{"compound": "CHCCCH₂CHC/Rh(211)", "method": "rev-vdW-DF2", "Bader net charge Q_ads [e]": -0.78, "work function change upon adsorption at one adsorbate per 1.07 nm² [eV]": -0.58, "harmonic ν_max of the adsorbate [cm⁻¹]": 3047}
{"compound": "dmap adsorbed on Ni/Si-terminated NiSi(111) precovered with 10.4 O per nm²", "system": "1.16 nm² cell, dmap: 1-dimethylamino-2-propoxide", "method": "rev-vdW-DF2", "remark": "the surface itself rearranges; the layer rearranges into a lower form than its reference; the layer has a lower arrangement that the search missed; the search may have missed a lower arrangement of the layer; may include a further rebuilding of the surface", "Bader net charge Q_ads [e]": -0.65, "change in surface work function after adsorption [eV]": -1.61, "harmonic ν_max of the adsorbate [cm⁻¹]": 3100}